First-principles data

[AM05] trigonal CsHNaP in P3m1, #156, Ge replacing P (Ge_P), dopant: Ge, 11.1%: total spin magnetic moment of the cell = 1 μ_B, maximum atom-resolved spin moment = 0.546 μ_B
[rev-vdW-DF2] rhombohedral LaBr2 (lanthanum dibromide) in R3m, #160, 2D form, 4-layer: workfunction = 4.25 eV